Computed values

With r2SCAN meta-GGA, we obtain for a (112)-oriented Pd2TiHf surface [I4/mmm] a work function of 3.9 eV.

With r2SCAN+rVV10, we obtain for TaAgK2Te2Se2 [Fdd2] a net magnetization of 0.0 μ_B/atom.

With r2SCAN meta-GGA, we obtain for Au2Ca3Ba3Si [P-62m] a mean energy for a set of vacant lattice sites of 0.51 eV.

With r2SCAN+rVV10, we obtain for a neutral Ag vacancy defect in AgRb5P2 [P63/mmc] (Ag-rich) a ΔE_f of 1.4 eV.